Calculated properties

Within r²SCAN+rVV10, a loss peak (mostly the bend of NH bonded to two Si) in the infrared difference spectrum (after less before, reacting groups only, field normal to the surface, 20 cm-1 line width) of the step Ru(dmbd)(CO)3 → Ru(dmbd)(CO)2* + CO (dmbd = 2,3-dimethylbutadiene) on (0001) surface of β-Si3N4 bearing 6.0 NH2 and 6.0 NH per square nanometer (supercell cross-section 1.5 nm²) (remark: not checked against measurements; the product may have lower forms) is found to have an IR int. loss (normalized per cell, height-matched single line) of 25 km/mol.

A loss peak (mostly the O-H stretch of weakly hydrogen-bonded OH bonded to Si; the higher in wavenumber of 2 such) in the infrared difference spectrum (after less before, reacting groups only, field normal to the surface, 20 cm-1 line width) of the step O-H* + SiMe3(NC4H8) → O-SiMe2(NC4H8)* + CH4 on (101) surface of α-cristobalite SiO2 with 4.9 Q³ silanols/nm² (supercell cross-section 1.6 nm²) was studied in r²SCAN+rVV10 (remark: not checked against measurements; the product may have lower forms), where its IR int. loss (normalized per cell, height-matched single line) equals 8.4 km/mol.

Within r²SCAN+rVV10, a loss peak (mostly the O-H stretch of OH bonded to Ga and In) in the infrared difference spectrum (after less before, reacting groups only, field normal to the surface, 20 cm-1 line width) of the step O-H* + Si2Cl6 → O-Si(SiCl3)Cl2* + HCl (SiCl3 = trichlorosilyl) on OH-terminated amorphous InGaZnO4 (6.9 OH nm⁻²) (supercell cross-section 1.2 nm²) (remark: not checked against measurements; one small patch, and a learned potential made the glass; the product may have lower forms) is found to have an IR int. loss (normalized per cell, height-matched single line) of 13 km/mol.